formula  system  method  remark  quadrupole coupling C_Q of ⁷¹Ga [MHz]  field-gradient asymmetry η
amorphous InGaZnO4 (a-InGaZnO4)  Ga atom (bonded to 4 O; 3.97 Å from the defect) at interstitial H (charge +1; as a hydroxyl; nearest metals Zn at 2.5 Å, Ga at 2.5 Å, In at 2.6 Å, Zn at 2.6 Å and In at 2.9 Å)  r²SCAN  such values missed their lab check; a learned potential made the glass; includes a lasting rearrangement of the glass  -18.6  0.52